Computed values

Crystal; Symmetry; Case; Functional; Remark; Result
La6CO5; C2/m; -; r²SCAN; -; energy of formation -2.65 eV/atom
Ta2Ga; I4/mmm; -; r²SCAN; -; volume 17.0 Å³/atom
VCu₅Al₂; Pmmm, orthorhombic; neutral antisite Al on the Cu sublattice (next to 8 Cu), 32-atom supercell; LDA; -; "density of states within about 0.4 eV of the Fermi level 0.479 states/eV per atom; net spin moment of the cell 0.006 μB; largest spin moment on one atom 0.947 μB"
Ba₂ZnO₂Cl₂; C2/m, monoclinic; neutral O vacancy, 28 atoms per supercell, pure elements as reference; HSE; -; defect formation energy 4.31 eV
Pt₈Au; I4/mmm, tetragonal; Ga incorporated on the Pt sublattice (next to 1 Au and 11 Pt), substitution level 1/24; r²SCAN; -; "lattice constant a 8.378 Å; lattice constant c 3.968 Å; mean distance from the doped site to its 12 nearest neighbours 2.762 Å; change in volume per atom -0.299 %"
ordered PdNiAs₀.₅P₀.₅; P4mm, tetragonal; -; HSEsol; -; computed band gap 0.00 eV
Mo₂VSnS₈; P3m1, trigonal; neutral Mo vacancy (site 1 of 2), 36-atom supercell; r²SCAN; -; "density of states within about 0.4 eV of the Fermi level 0.168 states/eV per atom; spin polarisation near the Fermi level -5.00 %; net spin moment of the cell 3.053 μB; largest spin moment on one atom 1.072 μB"
ordered Sr₀.₅Ca₁.₅RhAgN; Fmmm, orthorhombic; -; r2SCAN+SOC; -; "density of states within about 0.4 eV of the Fermi level 0.369 states/eV per atom; energy of mixing from Ca2RhAgN and Sr2RhAgN in the P4/mmm structure 12.50 meV/atom"
TiSiSb(100) surface; P4/nmm, tetragonal; film 7.2 angstroms in thickness; GGA-PBEsol; -; surface energy 1.61 J/m2
TaNb₂Fe₈Al; P3m1, trigonal; neutral Nb vacancy (next to 1 Al, 12 Fe and 3 Ta), 36-atom supercell; r²SCAN; -; "mean outward shift of the defect site's first shell of neighbours -0.035 Å; largest shift of a host atom 0.154 Å"
Nb₃B₄; C2/m, monoclinic; In incorporated on the Nb sublattice (7-fold site), substitution level 1/15; r²SCAN; -; "lattice constant a 4.569 Å; lattice constant b 14.18 Å; lattice constant c 3.130 Å; mean distance from the doped site to its 7 nearest neighbours 2.521 Å; change in volume per atom 0.862 %"
V4Cr2Mn3; P-3m1; (10-10) surface, 13.9 Å film; HSE; -; work function 4.12 eV
AlB₃N₄; R3m, rhombohedral; -; GGA-PBEsol; -; volume 7.0 Å³/atom
Pt₂CuIn₄(101̄1) surface; R3̄m, rhombohedral; film 11.0 angstroms in thickness; r²SCAN; -; "mean distance to the nearest neighbour 2.650 Å; distance between the film's outermost nuclei 9.310 Å; shortest distance between two atoms 2.544 Å"
PdAuSn₆Sb₂; C2, monoclinic; -; PET-MAD-S 1.6 (machine-learned potential); -; energy of formation -0.04 eV/atom
RhSnTe(100) surface; P2₁/c, monoclinic; film 11.8 angstroms in thickness; HSE; -; electron affinity 4.78 eV
ordered MgIn₄.₅Ga₀.₅; P4/mmm, tetragonal; neutral In vacancy (site 3 of 4), 24 atoms per supercell, pure elements as reference; optB88-vdW; doubtful: it includes the strain energy of another functional's geometry; defect formation energy 0.14 eV
Ga₄BAs₄Sb(112̄0) surface; R3m, rhombohedral; film 5.9 angstroms in thickness; HISS; -; electron affinity 4.38 eV
Pd₅Au(010) surface; C2/m, monoclinic; film 4.1 angstroms in thickness; HSE; doubtful: it includes the strain energy of another functional's geometry; surface energy 1.48 J/m2
Rb2AgCoCl6; P-3m1; (10-10) surface, 17.8 Å film; HSE; -; ionization energy 6.05 eV
Cs₂InBiI₆; R3, rhombohedral; -; GGA-PBEsol; -; "lattice constant a 8.830 Å; lattice constant c 20.86 Å; density 4.777 g/cm³; mean distance to the nearest neighbour 3.246 Å; mean distance from Cs to its 6 nearest neighbours 4.051 Å"
LaNiBi; F4̄3m, cubic; -; HSEsol; -; "computed smallest direct gap 1.395 eV; hole mass (harmonic mean over directions) 0.166 m_e"
MnFe₃Se₄; P4̄2m, tetragonal; Te incorporated on the Se sublattice, substitution level 1/16; PET-OMat-S (machine-learned potential); -; substitution energy 0.61 eV
La₄Ir₃Cu; Pmm2, orthorhombic; -; HSE12s; -; density of states within about 0.4 eV of the Fermi level 0.487 states/eV per atom